PBEsol on rescaled r²SCAN geometries gives a free-standing [100] NW (diameter 0.46 nm) of tetragonal W<sub>2</sub>N (space group I4<sub>1</sub>/amd) (6 atoms per repeat, as W4N2, 300 K, current along the wire) (remark: not checked against measurements; very sensitive to the Fermi level; run without spin, though it may be magnetic) a conductance in the ballistic limit of 1.79 G₀, a ballistic conductance per unit cross-sectional area of 0.829 ×10¹⁵ S/m², a Sharvin conductance per unit area relative to the bulk value of 0.904 and a σ/σ<sub>bulk</sub> (same constant τ) of 1.03.
HISS gives the Cl-for-O substitution in amorphous Ga-Zn oxide with 2 Ga to every 1 Zn (at an O site originally bonded to Ga at 1.82 Å, Ga at 1.84 Å, Zn at 1.95 Å) (remark: a learned potential made the glass; not checked against measurements; one site in one model) a Fermi level, counted upwards from the conduction band minimum, at which the ion takes two electrons and parts into a neutral O vacancy and a distant ion (charge +1) of -0.23 eV.
PBEsol ΔSCF on r²SCAN+rVV10 geometries gives a surface Si atom (bonded to 3 Si, and to F of the adsorbate; 2.1 Å below the adsorbate-free surface's top heavy atom) beside reacted ClF3 (split into Cl (on Si), 2 × F (on Si) and Cl2FSi (with Cl2Si from the slab, with no bond to the surface)) on Si(111) surface with each outermost Si atom capped by one Cl atom (coverage 0.87 per nm²) (remark: other products may be lower) a binding energy E<sub>b</sub> of the silicon 2p3/2 level with respect to the vacuum level of the surface without adsorbates (calibrated to one measured line) of 105.92 eV and an E<sub>B</sub>(Si 2p3/2) − E<sub>B</sub>(substrate Si 2p3/2) of 0.78 eV.
GGA-PBEsol gives the band of the Si-O stretch of OH bonded to Si (the lower in wavenumber of 2 such; one mode per cell) at the reacting site after the step O-H* + O-MoOCl3* → (O)2MoOCl2* + HCl (earlier: MoOCl4 binds at O-H and loses Cl as HCl) on amorphous SiO2 with 4.1 OH per nm² (1.5 nm² cell) (remark: not checked against measurements; one small patch, and a learned potential made the glass; another conformer than in r2SCAN+rVV10; the product may have lower forms) an IR band intensity per simulation cell (electric field along the surface normal) of 6.0 km/mol.
r²SCAN gives Al at the Σ3 (112)[1-10] symmetric tilt grain boundary (coherent twin) in bcc W (substituting for W, 2.71 solute atoms per nm²) a smallest distance between an aluminum atom and any tungsten atom of 2.71 Å, a net atomic charge of the Al solute from Bader analysis of 1.54 e and a Δδ<sub>n</sub> (normal expansion, relative to clean GB) of -0.04 Å.
HSE predicts that N_O with added F near the a-Al<sub>2</sub>O<sub>3</sub>/a-InGaZnO<sub>4</sub> interface (6.5 Å into the amorphous InGaZnO4 from interface 1) (remark: one site in one model; its depth differs with its charge) has a net magnetic moment (spin only) in charge state +5 of 1 μB and a Hirshfeld spin moment of the N atom carrying the most spin, charge state +5 of 0.43 μB.
LAK on r²SCAN geometries gives an O atom (bonded to 1 In, 1 Ga and 1 Zn; 3.74 Å from the defect) at an O vacancy with one H 2.7 Å away (charge -1; as H on metal; the missing O was bonded to 2 In and 1 Ga; the metals nearest to the vacant site are In at 1.5 Å, Ga at 1.7 Å, In at 2.9 Å, Zn at 3.2 Å and In at 3.3 Å) in amorphous In-Ga-Zn oxide (In:Ga:Zn = 3:1:1) (remark: such values missed their lab check; a learned potential made the glass; metals trap two of the electrons, and in HSE06 such forms are almost never as stable as charge +1; includes a lasting rearrangement of the glass) a ¹⁷O quadrupolar coupling constant C_Q of 4.89 MHz.
r²SCAN (VASP) predicts that Al-site C at the (111) ISF in cubic AlN (space group F-43m) (charge +1) (remark: not checked against measurements; uncertain by about 0.02 eV from the potential step across the fault) has a dopant segregation energy at the site closest to the fault plane, taken from the side of the polar fault with the lower dopant energy, negative values meaning segregation is favored of 0.153 eV and a dopant segregation energy at the most favorable site near the fault, taken from the side of the polar fault with the lower dopant energy, negative values meaning segregation is favored of 0.010 eV.
HSE gives Ni<sub>i</sub> in cubic ordered Ga<sub>0.25</sub>Al<sub>0.75</sub>P (space group P-43m) (an ordered alloy) (remark: a lower state may be missing; less sure for a partly filled d or f shell; this method missed its lab check) a trap level E<sub>t</sub> − E<sub>v</sub> (+/0) of 1.10 eV and a trap depth E<sub>c</sub> − E<sub>t</sub> (+/0) of 1.20 eV.
r²SCAN gives P<sub>i</sub> in zinc-blende InP (space group F-43m) (net spin 0 μB at charge +1 and 1 μB at charge 0) a mass-weighted displacement ΔQ between charge states +1 and 0 of 15.77 amu^½ Å and a largest shift in atomic position between the relaxed +1 and 0 charge states of 1.28 Å.
PBEsol on HSE06 geometries predicts that Sr on Ga's site in beta-Ga2O3 (space group C2/m) (charge +1, spin 1, on the Ga site with 6 O at a mean 2.00 Å, about Cs symmetry, nucleus: Sr with 7 O at 2.25 to 2.87 Å, part of the defect, 2.39 Å from the atom with the most spin) (remark: a lower, rearranged state exists) has a C<sub>Q</sub>(⁸⁷Sr) of -76.7 MHz and an integrated spin magnetization in the atom's Voronoi volume of 0.019 electrons.
r²SCAN predicts that cleavage along the (01-12) plane of rhombohedral LiTaO<sub>3</sub> (space group R3c) (LiNbO3-type structure, cut between atomic planes 1.03 Å apart, with Li outermost on one side and O on the other) (remark: not checked against measurements) has an ideal cleavage strength (rigid separation) of 25.2 GPa and an opening displacement at peak traction of 0.45 Å.
r²SCAN+rVV10//rev-vdW-DF2 predicts that the reaction Ir(hfac)(CO)2(g) + Zn(C2H5)2(g) → Ir(s) + Zn(C2H5)(hfac)(g) + C2H4(g) + 2 CO(g) + 1/2 H2(g) (hfac: hexafluoroacetylacetonate) (remark: this method missed its lab check, putting depositions too far uphill) has an electronic energy of reaction of 1.29 eV, a Gibbs free energy change at 200 °C for gaseous reactants and products each at 1 bar of -0.68 eV, a Gibbs free energy change at 300 °C for gaseous reactants and products each at 1 bar of -1.04 eV and a Gibbs free energy change at 400 °C for gaseous reactants and products each at 1 bar of -1.39 eV.
rev-vdW-DF2//r²SCAN+rVV10 gives the reaction Ni(NMe3)2* + 2 Cl* → NiCl2(NMe3)2(g) at the added Ni atom (originally bonded to 4 Cl) on NiCl<sub>2</sub>(10-14) plus one NiCl<sub>2</sub> unit (1.44 nm² cell) (remark: not checked against measurements) a desorption energy of the etching product of 1.45 eV.
optB86b-vdW on r²SCAN geometries predicts that Pt migration by the interstitial mechanism in RhSi (space group Pnma) (axes b < a < c) (remark: not checked against measurements) has an energy barrier for migration parallel to [010] of 0.96 eV, a migration energy for three-dimensional diffusion of 2.25 eV, a formation energy of the highest transition state for Pt migration, referenced to bulk Pt of 3.49 eV, an E<sub>int</sub> − E<sub>min</sub>, with E<sub>int</sub> for the true interstitial and E<sub>min</sub> for the lowest-energy form, on a host site of 0.34 eV and a migration barrier for purely interstitial diffusion, without occupying a host lattice site of 1.44 eV.
PBEsol on HSE06 geometries predicts that Si<sub>Hf</sub>-Ti<sub>Hf</sub> in hafnon (HfSiO<sub>4</sub>) (charge -1, spin 1/2, about Cs symmetry, nucleus: Si with 4 O at 1.63 to 1.65 Å, 3.12 Å from the atom with the most spin) has an integrated spin magnetization in the atom's Voronoi volume of 0.002 electrons.
GGA-PBEsol predicts that the band of the rock of NH2 bonded to Hf (one mode per cell) at the reacting site after the step N-Hf(NH2)(NEtMe)2* + NH3 → N-Hf(NH2)2(NEtMe)* + HNEtMe (earlier: Hf(NEtMe)4 binds at N-H and loses NEtMe as HNEtMe, then NH3 replaces the grafted group's NEtMe with NH2, releasing HNEtMe) on β-Si3N4(0001) with 6.0 NH2 and 6.0 NH per nm² (1.5 nm² cell) (remark: not checked against measurements; the product may have lower forms; less sure, as it couples to atoms that were held; rough, from few k-points) has a per-cell infrared absorption intensity summed over x and y in the surface plane of 8.6 km/mol.
RPBE predicts that an ordered alloy formed by replacing 1 out of every 16 Mo atoms with In in Mo (space group Im-3m) (neutral Mo15In cell of symmetry Pm-3m) has an average lattice parameter a referred to the host unit cell of 3.195 Å.
r²SCAN on HSE06 geometries predicts that La<sub>Zr</sub>-Y<sub>Zr</sub> in zircon (ZrSiO<sub>4</sub>) (charge 0, spin 1, about C1 symmetry, nucleus: Si with 4 O at 1.60 to 1.62 Å, 6.5 Å from the atom with the most spin) (remark: the defect's images may have set the spin's place) has an integrated spin magnetization in the atom's Voronoi volume of -0.015 electrons.
r²SCAN+rVV10 gives one Ne atom in vitreous MgSiO<sub>3</sub> (remark: not checked against measurements; a learned potential made the glass; in some cells counted from a lower form of the glass) an E(host + gas) − E(host) − E(free gas) at the most stable site (median of 5 cells) of -0.05 eV and a ΔE<sub>sol</sub> with ZPE (most stable site, relative to the free gas, < 0 if bound, median of 5 cells) of -0.02 eV.
HSE06 + one-dimensional multiphonon theory gives Au<sub>Zn</sub> in zincite (ZnO) (net spin 1 μB at charge 0 and 0 μB at charge -1) (remark: such values missed their lab check badly, and real capture can be far faster) a direct NMP electron capture cross section, 300 K, charge state 0 of 2e-14 cm², a direct NMP electron capture cross section, 150 K, charge state 0 of 3.2e-14 cm², a direct NMP electron capture cross section, 450 K, charge state 0 of 1.4e-14 cm², an electron trapping coefficient at 300 K via direct multiphonon emission, trap charge state 0 prior to capture of 4.7e-07 cm³/s and an E<sub>a</sub> of the electron capture cross section around 300 K, defect initially in charge state 0 of -0.02 eV.
r²SCAN predicts that In<sub>Ge</sub>-N<sub>Ge</sub> in diamond-cubic Ge (at the measured lattice, charge 0, C3v symmetry, local vibrational mode: the 2nd highest of 2) has a mode kinetic energy fraction on the defect N of 0.93 and a vibration angle of the defect's N atom from a ⟨111⟩ direction of 0 °.
r²SCAN+rVV10 predicts that a neutral Bi atom on Si's site in H-terminated Si(001)-(2×1) under −3.0% biaxial strain (2.22 nm² cell) (remark: its k-points omit Γ, so the gap may be too wide) has a calculated E<sub>gap</sub> (slab with surface states), Bi in the second atomic layer of 0.22 eV and a calculated gap of the thin slab with its surface states (with Bi in the top atomic layer, without that site's H) of 1.14 eV.
r²SCAN+rVV10 gives the reaction MoCl5 → MoCl4* + Cl* (dissociative adsorption) on bare Cu(100) (1.01 nm² cell) (remark: the saddle may be that of another motion) a zero-point vibrational energy (ZPVE) correction to the barrier height, measured from the adsorbed state of -0.02 eV and a change in the transition-state energy on including ZPE, versus separated reactants of -0.01 eV.
r²SCAN + one-dimensional multiphonon theory with HSE06 coupling predicts that Zr on Cd's site in zinc-blende CdTe (space group F-43m) (net spin 0 μB at charge +2 and 1 μB at charge +1) (remark: other routes probably dominate; such values missed their lab check badly, and real capture can be far faster) has a direct NMP electron capture cross section, 300 K, charge state +2 of 1.2e-21 cm².
optB86b-vdW predicts that ZrSSe stacked AbC CaB on a SnSe<sub>2</sub> layer, its S side down and Se side up (S-Zr-Se) (sites lettered from the bottom, anions in capitals, strained to a common lattice) (remark: not checked against measurements; sensitive to the choice of valence shells) has a stacking energy relative to AbC AbC of 75.12 meV per unit cell and a d<sub>int</sub> (distance between the layers' facing atomic planes) of 3.563 Å.
ωB97X-D3(BJ) predicts that the encounter complex in the gas-phase protolytic reaction of Sc(CH<sub>3</sub>O)<sub>2</sub>Cl with CH<sub>3</sub>OH yielding Sc(CH<sub>3</sub>O)<sub>3</sub> and HCl (singlet) has a r_Sc–Cl (bond cleaved in the reaction) of 2.38 Å, a Mayer bond order for the scandium–chlorine bond that undergoes cleavage in the reaction of 0.86, a r_H–O (bond cleaved in the reaction) of 0.97 Å, a Mayer bond order for the hydrogen–oxygen bond that undergoes cleavage in the reaction of 0.92, a Sc-O internuclear distance for the bond formed in going from reactants to products of 2.21 Å and a MBO of the Sc–O bond that forms in the reaction of 0.30.
r²SCAN gives N on C's site next to interstitial H in 3C-SiC (space group F-43m) (3C polytype, charge 0, C2v symmetry, local vibrational mode: the 2nd highest of 4) a mode kinetic energy fraction on the defect H of 0.94, a mode kinetic energy fraction on the defect N of 0.04 and a vibration angle of the defect's H atom from a ⟨100⟩ direction of 2 °.
DD-r²SCAN gives Y on Hf's site next to Y on Zr's site in HfZrO4 (space group Pc) (an ordered alloy, in its lowest form at each charge) (remark: the pair may not be bound; its two charges lie on unlike sites or axes; not checked against measurements) a trap level E<sub>t</sub> − E<sub>v</sub> (0/2-) of 1.15 eV, a dε(0/-2)/dP, referenced to the VBM of -9 meV/GPa and a pressure coefficient of E<sub>C</sub> − ε(0/-2) of 23 meV/GPa.
RPBE ΔSCF on r²SCAN+rVV10 geometries gives a Si atom (bonded to 3 O and C) of intact adsorbed Si(nPr)(OMe)3 on Ru(0001) with a quarter monolayer of atomic oxygen adsorbed at hcp hollows in a (2×2) arrangement (coverage 0.57 per nm²) (remark: not checked against measurements) a core-level Si 2p3/2 binding-energy shift (relative to Si bonded to 3 O and C in gaseous Si(nPr)(OMe)3, after adding the adsorbate-free surface's work function) of 0.22 eV.
GGA-PBEsol predicts that H<sub>i</sub> in cubic ZnTe (charge -1) (remark: rough, as an atom is too loosely held to be harmonic) has a spring constant along the line from hydrogen to the 6th closest tellurium atom of 1.2 eV/Å².
GGA-PBEsol gives tetragonal (P42/nmc) Hf0.5Zr0.5O2 with Y on 9.38% of the cation sites and V on 9.38% of the cation sites (stress-free, one quasi-random Hf13Zr13Y3V3O64 cell) (remark: the same calculation in r2SCAN+rVV10 missed its lab check) a direction-averaged clamped-strain static permittivity of 42.2, a smallest eigenvalue of the static ε<sub>r</sub> tensor at zero strain change of 26.4, an intermediate principal static dielectric constant at constant strain of 40.8 and a highest principal static relative permittivity at constant strain of 59.3.